First-principles data

Compound	Space group	Case	Functional	Remark	Result
Y<sub>4</sub>LaSe<sub>5</sub>(11-20) slab	R-3m, no. 166	4.0 Å slab	r2SCAN	-	average DOS within approximately ±0.2 eV of the Fermi level 0.827 states/eV per atom
InCuPd<sub>4</sub>(100) slab	C2/m, no. 12	12.5 Å slab	HSE06	-	average DOS within approximately ±0.2 eV of the Fermi level 0.289 states/eV per atom
NiIr<sub>2</sub>(110) slab	Immm, no. 71	13.0 Å slab	PBEsol	-	average DOS within approximately ±0.2 eV of the Fermi level 1.200 states/eV per atom
Pd<sub>2</sub>Pt<sub>4</sub>Mg<sub>2</sub>B(101) slab	I4/mmm, no. 139	9.3 Å slab	HSE06	doubtful	average DOS within approximately ±0.2 eV of the Fermi level 0.345 states/eV per atom
CoNbTi<sub>2</sub>	P4/mmm, no. 123	-	PBEsol	-	average DOS within approximately ±0.2 eV of the Fermi level 1.045 states/eV per atom; average Fermi velocity 2.916 10⁵ m/s; shear modulus (VRH average) 41.19 GPa; modulus of elasticity (Hill average) 114.1 GPa; elastic stiffness constant C<sub>11</sub> 212.6 GPa; elastic stiffness constant C<sub>12</sub> 174.0 GPa
Pt<sub>2</sub>FeZr<sub>5</sub>(100) slab	Pbam, no. 55	7.2 Å slab	HSE06	-	average DOS within approximately ±0.2 eV of the Fermi level 0.430 states/eV per atom
trinickel silicide(100) slab	I4/mmm, no. 139	5.2 Å slab	r2SCAN	-	average DOS within approximately ±0.2 eV of the Fermi level 1.146 states/eV per atom
Ga<sub>2</sub>Ag<sub>5</sub>Ba	Immm, no. 71	-	r2SCAN+D4	-	average DOS within approximately ±0.2 eV of the Fermi level 0.418 states/eV per atom
TaGeSb	P4/nmm	-	r2SCAN+SOC	-	average DOS within approximately ±0.2 eV of the Fermi level 0.277 states/eV per atom
Hf2Pt3Pd	-	(110) film, about 7 Å thick	LDA	-	average DOS within approximately ±0.2 eV of the Fermi level 0.477 states/eV per atom
AuMgBa<sub>2</sub>	-	film, in (110) orientation,, thickness t ≈ 8 Å (ordered-cell indices)	HSE03	-	average DOS within approximately ±0.2 eV of the Fermi level 1.016 states/eV per atom
Ni<sub>7</sub>W<sub>6</sub>(10-11) slab	R-3m, no. 166	12.1 Å slab	vdW-DF3-opt1	-	average DOS within approximately ±0.2 eV of the Fermi level 1.162 states/eV per atom
ZrPdAg	P63/mmc	-	r2SCAN	-	average DOS within approximately ±0.2 eV of the Fermi level 0.665 states/eV per atom
Nb<sub>4</sub>TiC<sub>4</sub>(001) slab	I4/m, no. 87	6.7 Å slab	LDA	doubtful	average DOS within approximately ±0.2 eV of the Fermi level 0.383 states/eV per atom
Zr2SSeTe2	Pm	sheet, 1 layer	rVV10	-	average DOS within approximately ±0.2 eV of the Fermi level 0.224 states/eV per atom
Al<sub>8</sub>Cr	I4/mmm, no. 139	-	r2SCAN+rVV10	-	average DOS within approximately ±0.2 eV of the Fermi level 0.464 states/eV per atom; spin polarization P close to the Fermi level 5.43 %; max. atomic spin moment m<sub>s</sub> 3.077 μB
inverse Heusler AlCoFe<sub>2</sub>(110) slab	-	4.0 Å slab	r2SCAN	-	average DOS within approximately ±0.2 eV of the Fermi level 0.605 states/eV per atom; spin polarization P close to the Fermi level -34.97 %; max. atomic spin moment m<sub>s</sub> 2.867 μB
Au<sub>2</sub>NiLa<sub>2</sub>	C2/m, no. 12	-	r2SCAN	-	average DOS within approximately ±0.2 eV of the Fermi level 0.569 states/eV per atom
ZrPdSb<sub>2</sub>	P4/nmm, no. 129	-	HSE12s+SOC	-	average DOS within approximately ±0.2 eV of the Fermi level 0.286 states/eV per atom
SnHfS<sub>2</sub>Te<sub>2</sub>	P2/m, no. 10	-	LDA	-	average DOS within approximately ±0.2 eV of the Fermi level 0.190 states/eV per atom
BaLaAu4	-	(11-20) film, about 7 Å thick (on the ordered crystal's own axes)	TM	doubtful	average DOS within approximately ±0.2 eV of the Fermi level 0.521 states/eV per atom
Fe<sub>2</sub>UCSi	Cmcm, no. 63	-	PBEsol	-	average DOS within approximately ±0.2 eV of the Fermi level 1.248 states/eV per atom; spin polarization P close to the Fermi level 18.31 %; max. atomic spin moment m<sub>s</sub> 0.652 μB
PdAsO<sub>4</sub>(110) slab	I4<sub>1</sub>md, no. 109	4.6 Å slab	HSE06	-	average DOS within approximately ±0.2 eV of the Fermi level 0.335 states/eV per atom
Al<sub>3</sub>Ag<sub>4</sub>(11-20) slab	R-3m, no. 166	5.8 Å slab	SCAN+rVV10	doubtful	average DOS within approximately ±0.2 eV of the Fermi level 0.283 states/eV per atom
SrAu6Ge	R-3m	(11-20) surface, 6.9 Å film	HSE06	-	average DOS within approximately ±0.2 eV of the Fermi level 0.146 states/eV per atom
Zn<sub>2</sub>Ca<sub>2</sub>SrSi<sub>2</sub>	R-3m, no. 166	-	PBEsol	-	average DOS within approximately ±0.2 eV of the Fermi level 0.420 states/eV per atom; shear modulus (VRH average) 26.65 GPa; modulus of elasticity (Hill average) 65.33 GPa; elastic stiffness constant C<sub>11</sub> 117.7 GPa; elastic stiffness constant C<sub>12</sub> 19.03 GPa; elastic stiffness constant C<sub>13</sub> 14.99 GPa
ordered InAs<sub>0.25</sub>Sb<sub>0.75</sub>	C2/m, no. 12	-	HSE06	-	average DOS within approximately ±0.2 eV of the Fermi level 0.513 states/eV per atom
Pd<sub>2</sub>IrTe<sub>6</sub>(10-10) slab	P-31m, no. 162	18.5 Å slab	r2SCAN	-	average DOS within approximately ±0.2 eV of the Fermi level 0.445 states/eV per atom
GaCu<sub>2</sub>Mn(110) slab	Fm-3m, no. 225	8.3 Å slab	r2SCAN	-	average DOS within approximately ±0.2 eV of the Fermi level 0.378 states/eV per atom; max. atomic spin moment m<sub>s</sub> 4.169 μB
Pt5NiGeSi2	Amm2	(010) surface, 17.3 Å film	HISS	-	average DOS within approximately ±0.2 eV of the Fermi level 0.140 states/eV per atom
SnNi<sub>2</sub>As(001) slab	Pmmn, no. 59	13.0 Å slab	PBEsol	-	average DOS within approximately ±0.2 eV of the Fermi level 0.598 states/eV per atom
NbW	Cmmm	-	HSE06	-	average DOS within approximately ±0.2 eV of the Fermi level 0.615 states/eV per atom; average Fermi velocity 7.768 10⁵ m/s